crystal; symmetry; method; bulk elastic modulus [GPa]
B2 Mg1 O6 Sr2; C2/m; DFT-r2SCAN; 109
Ge4 Na3 Pt4; I-43m; DFT-r2SCAN; 97
Mn6 Sn6 Zr1; P6/mmm; DFT-r2SCAN; 69
C6H9AsO6; R3c; DFT-r2SCAN; 7
Hf1 Na2 O7 Si2; P-1; r2SCAN+rVV10; 79
Cu1 P2 Sb1 Te6; R-3; r2SCAN+rVV10; 25
Hf3Zr2N4; C2/m; DFT-r2SCAN; 228
B1 Ir1 Mg1; P6_222; r2SCAN+rVV10; 197
As1 Ca3 P2; P-62m; DFT-r2SCAN; 54
Cu1 La2 Si2; C2/m; DFT-r2SCAN; 67
S3 Th2; Pnma; DFT-r2SCAN; 99
Ag3 Ba1 Zn2; P6/mmm; r2SCAN+rVV10; 67
Hf1 Te4; P4/mcc; DFT-r2SCAN; 30
Ni4 Si1; Cmmm; DFT-r2SCAN; 230
Co7 Dy3 Mn2; R-3m; DFT-r2SCAN; 122
Ta5Os; C2/m; DFT-r2SCAN; 234
Hf5 N1 Si3; P6_3/mcm; r2SCAN+rVV10; 176
Ca4NF5; P2/m; r2SCAN+rVV10; 85
Bi1 Te3 Tm1; R3m; r2SCAN+U+rVV10; 31
Pd8 Te1; I4/mmm; DFT-r2SCAN; 170
O11 Sr1 Ta4; P6_322; DFT-r2SCAN; 188
Ga6 Hf3 V2; Pmmn; DFT-r2SCAN; 123
Ca1 Cd4 O5; P-6m2; DFT-r2SCAN; 113
LaYO3; Ibca; DFT-r2SCAN; 130